Simulation summary

Compound; Symmetry; System; Theory; Remark; top zone-centre optical mode [cm^-1]
Ni2GeO4; Fd-3m; -; PET-OMat-S (machine-learned potential); without LO-TO splitting; 703
TiMo₂; Cmmm, no. 65; cell parameters taken from TiNb₂; PET-OMat-S (machine-learned potential); without LO-TO splitting; 209
GaBr₂I; P-1, no. 2; P = 4 GPa; rVV10; without LO-TO splitting; 300
In₂Al₂NP₃; P3m1, no. 156; -; GFN1-xTB (tight binding); without LO-TO splitting; 427